Computed values

compound, space group, functional, result
Ba2Ti3Nb4O18, P21/c, an optimally tuned hybrid with spin-orbit coupling, calculated bandgap 4.71 eV
Zr4Zn2N(100), No. 227, r²SCAN+rVV10, surface energy 2.27 J/m^2